When MoS₈VW₂ (#156) (at 1.5 GPa) is calculated with LDA, the net magnetization is 0.00 μ_B/atom.

We ran PBE on FeSn₂W (#4) (+2.4% biaxial strain in the (010) plane) and found that its net magnetization is 0.54 μ_B/atom.

When MoReS₃Se (#156) is calculated with PBE+D3(BJ), the net magnetization is 0.04 μ_B/atom.

When Co₂Ta (#227) is calculated with PBE, the net magnetization is 0.19 μ_B/atom.

When BiCoO₂S (#25) (at 1.5 GPa) is calculated with optB88-vdW, the net magnetization is 0.00 μ_B/atom.

When CrMoN₂ (#166) is calculated with LDA (remark: not the ground state), the net magnetization is 0.63 μ_B/atom.

We ran PBE+U on Co₄Li₅MnO₁₀ (#12) and found that its net magnetization is 0.20 μ_B/atom.

We ran r2SCAN on Cr2AsBr (P3m1) (at 4 GPa) and found that its net magnetization is 0.29 μ_B/atom.

When CoNi₃O₄ (#10) (-1.5% uniaxial strain along [100]) is calculated with PBEsol, the net magnetization is 0.12 μ_B/atom.

We ran PBEsol on B₈CuMn (#12) (at 3 GPa) and found that its net magnetization is 0.05 μ_B/atom.

We ran PBE+D3(BJ) on MoReS₂Se₂ (#187) and found that its net magnetization is 0.07 μ_B/atom.

We ran PBE+U on LiO₃RbV (#63) and found that its net magnetization is 0.17 μ_B/atom.